Calculations on a TiLiO2(001) slab (space group I41/amd) with r²SCAN yield an E_surf of 0.99 J/m2.
With r²SCAN, we obtain for Zr2BiBa4SbO12 (space group R3) a calculated Kane parameter Ep for the transition across the lowest direct bandgap of 1.32 eV.
Calculations on Ta2MgO4 (space group Pnnm) (temperature: 300, grain: 20) with Boltzmann equation in the hybrid HSE06 yield an average lattice thermal conductivity at 300 K from the Boltzmann transport equation (HSE06) of 36.16 W m-1 K-1, a lattice contribution to the thermal conductivity at 300 K, minimized over direction (Boltzmann equation, HSE06 hybrid functional) of 9.47 W m-1 K-1, a ratio of κL along the most conductive direction to that along the least conductive at 300 K (Boltzmann transport, HSE06) of 5.80, an average fractional linewidth Γ/ω at T = 300 K from the HSE06 phonon BTE of 0.70 %, a ratio of coherences' conductivity κC to total lattice thermal conductivity at 300 K (Boltzmann equation, HSE06) of 0.49 % and a directionally averaged HSE06 κL at 300 K with 20 nm grains of 9.3 W m-1 K-1.
With r²SCAN, we obtain for the (0001) surface of Ca9Sn3N2 (space group P-3m1) an electron work function of 3.74 eV.